Simulation summary

[MS2] SrPSe3, atomically thin sheet: calculated band gap = 2.82 eV
[PBE+rVV10L] cotunnite-type PbF2 (010) surface, d_slab = 7.7 Å: calculated band gap = 4.35 eV [experiment: bulk PbF2 (cubic, Fm-3m): band gap 5.0 eV]